Computed values

Ba2Si5N8 (space group Pmn2_1), silicon monovacancy (V_Si), 2a position (0, 0.6, 0.47), optimal growth conditions for forming this defect by r2SCAN with HSE06 band edges (remark: further charges may be stable) → formation energy at the VBM for charge state -4 15.70 eV